Calculated properties

| Formula | Space group | Case | Functional | Remark | Result |
|---|---|---|---|---|---|
| ordered AlP₀.₂₅Sb₀.₇₅ | I4̄2m, No. 121 | - | MACE-MPA-0 (machine-learned potential) | - | volume 27.1 Å³/atom |
| HfNbCN | P3m1 | - | SevenNet-l3i5 (machine-learned potential) | - | volume 11.7 Å³/atom |
| Nb6AlIn | Pm-3 | neutral Al vacancy, 32-atom cell, from the pure elements | r²SCAN | - | E_f 4.28 eV |
| Cd4ZnSe5 | I-4m2 | P substituting for Se (site 1 of 3), 10% P | r2SCAN+rVV10 | doubtful | cell spin magnetic moment 0.338 μB; maximum local spin moment 0.093 μB |
| O₄SiTi | Cmmm, No. 65 | (100) slab, 6.2 Å thick film | rigid-ion Morse (force field) | - | E_surf 1.76 J m-2 |
| BiSb₃Se₃Te₃ | Cm, No. 8 | S(Te) (site 3 of 3), on 1 of 9 sublattice sites | r2SCAN+D3(BJ) | - | cell parameter a 7.211 Å; cell parameter along the b axis 4.157 Å; c 20.10 Å; average nearest-neighbor distance at the 3-coordinate dopant site 2.673 Å; volume change per atom -1.320 % |
| AsGaInSb | R3m, No. 160 | Cd(In), on 1 of 7 sublattice sites | LDA | doubtful | energy of substitution 0.37 eV |
| H₄Mg₃O₅ | P3̄m1, No. 164 | neutral V(H) (site 1 of 2), 48-site supercell | rev-vdW-DF2 | - | average outward displacement of the defect's nearest neighbors 0.068 Å; greatest distance moved by any host atom 0.364 Å |
| AlAs₂Ga₅P₄ | P3m1, No. 156 | - | PET-MAD-S 1.6 (machine-learned potential) | - | arithmetic mean of the Voigt and Reuss shear moduli 46.88 GPa; VRH Young's modulus 116.4 GPa; elastic stiffness constant C11 142.8 GPa; elastic stiffness constant C12 48.73 GPa; elastic stiffness constant C13 30.49 GPa; elastic stiffness constant C33 169.9 GPa |
| Ga₃In₃Se₄Te₂ | Cm, No. 8 | - | PBE+D3(BJ) | - | cell parameter a 16.67 Å; cell parameter along the b axis 4.006 Å; c 12.34 Å; ρ 5.438 g/cm3; average nearest-neighbor distance 2.567 Å; β angle of the conventional unit cell 123.5 deg |
| Cu₄Pt | Immm, No. 71 | (001) slab, 6.6 Å thick film | GGA-PBE | - | average nearest-neighbor distance 2.537 Å; film thickness measured between the outermost atomic centers 5.171 Å; shortest interatomic distance d_min 2.525 Å |
| L12 TiZn₃ | - | - | LDA | - | electronic density of states near the Fermi level (within about 0.2 eV) 0.777 states/eV per atom; average Fermi velocity 3.562 10⁵ m/s |
| Ag₃Zn | Pm3̄m, No. 221 | (111) slab, 9.2 Å thick film | GGA-PBEsol | - | E_surf 1.01 J m-2 |
| InAl3 | Cmmm | - | PET-OMat-S (machine-learned potential) | - | volume 19.3 Å³/atom |
| CdNa₄S₄Zn | I222, No. 23 | (001) slab, 10.9 Å thick film | GGA-PBEsol | - | electron affinity χ 2.70 eV |
| BiBrO | - | freestanding sheet | r²SCAN | - | electron affinity χ 4.75 eV |